Simulation summary

According to r2SCAN+rVV10, a surface Hf atom (bonded to 5 O, and to Cl of the adsorbate; 1.6 Å below the adsorbate-free surface's top heavy atom) beside intact adsorbed WCl6 on hydroxyl-covered monoclinic HfO₂(1̄11) with OH densities of 2.3 nm⁻² (terminal) and 2.3 nm⁻² (bridging) (0.76 nm⁻² coverage) (remark: at best metastable, as a reacted form is lower; a bond of the surface opens) has a minimum bond distance r_min(Hf–O) of 1.93 Å, a largest bonded Hf–O distance of 2.17 Å and a Hf–Cl(ads) bond length of 2.60 Å.